Computed values

ZnPt4Si3 (R3) by GGA-PBEsol → bulk modulus B 185 GPa
Sr2AgZn2V3O12 (I41/acd) by r²SCAN → ΔHf -2.5 eV/atom